Simulation summary

compound & symmetry & case & method & remark & result \\
\hline
elementary step Ir(hfac)(CO)2* → Ir(hfac)(CO)* + CO* on Si-precovered Ir(211) (2.2 Si/nm²) & - & 1.82 nm² cell, hfac: hexafluoroacetylacetonate & rev-vdW-DF2 & this method missed its lab check on clean surfaces' barriers & energy barrier for the surface reaction from the adsorbed initial state 0.06 eV; apparent activation energy relative to the gas-phase reactant -3.36 eV \\
zinc-blende GaAs & F-43m & interstitial As, net spin 0 μB at charge +1 and 1 μB at charge 0, in a metastable form at charge 0 & DFT (r2SCAN) & one vibration describes it poorly; such barriers missed their lab check, and real ones can be far lower & classical e⁻ capture barrier (CCD curve crossing, q_initial = +1) 0.27 eV; E_b,p (classical, CC diagram, q = 0 before capture) 0.08 eV \\
interstitial O in amorphous In-Ga-Zn-O with an In:Ga:Zn atomic ratio of 2:3:1 & - & site stable as a peroxide at charge 0, O coordinated by Ga (1.90 Å) and In (2.16 Å), its partner O by Ga (1.94 Å) and Zn (2.18 Å), with E_F at the CBM and the chemical potential taken from ½O2 & DD-PBE0 & a learned potential made the glass; not checked against measurements, and a related check on crystals missed; a single hole may be bound too weakly; one site in one model; includes a lasting rearrangement of the glass & defect formation energy, q = -1 -0.36 eV \\
gallium nitride & F-43m & [111] tensile deformation with full transverse and shear relaxation & RPBE & - & tensile stress (true) at 13.8% extension 25.8 GPa; tensile stress (true) at 15% extension 24.0 GPa \\
SiHI2(a) → SiI2(a) + H(a) on Si-terminated Mo3Si(110) predosed to a coverage of 4.4 Cl atoms/nm² & - & 1.35 nm² surface supercell & RPBE//rev-vdW-DF2 & the layer rearranges into a higher form than its reference, and a lower one may exist & energy barrier for the surface reaction from the adsorbed initial state 0.25 eV \\
thermal ALD of Cu on Cu(111) from [CuI]3, then Zn(C2H5)2 & - & doses: 10 Pa for 2 s then 100 Pa for 10 s, with 5 s purges & a mean-field microkinetic model on r2SCAN+rVV10//rev-vdW-DF2 (worse than guessing on published processes) & this model missed its lab check; growth may be false or begin too cold, as the functionals may put it too far downhill; the cycles deposit an excess of the co-reactant's metal, off the film's composition, with solid Cu5Zn8 favoured; the co-reactant alone keeps depositing its own metal; the outcome rests on a by-product's vapour pressure, which is very unsure & net Cu gain per ALD cycle at a substrate temperature of 100 °C 11 atoms/nm² \\
cluster of 4 W atoms on the bare monoclinic ZrO2(-111) surface & - & unreacted with the surface & r2SCAN+rVV10 & this method missed its lab check & energy difference between heaped or upright and flat-lying structures (former minus latter) 0.18 eV \\
non-crystalline In-Zn oxide of metal composition In:Zn = 2:1 & - & In atom (bonded to 5 O; 2.63 Å from the defect) at two interstitial H from a split H2 (charge 0; as one H on metal and a hydroxyl; the metals nearest to either H are Zn at 1.7 Å, In at 2.1 Å, In at 2.6 Å, In at 2.8 Å and In at 2.9 Å) & DFT (r2SCAN) & such values missed their lab check, which had only other elements; a learned potential made the glass & ¹¹⁵In C_Q -317 MHz; quadrupolar asymmetry parameter η_Q 0.24 \\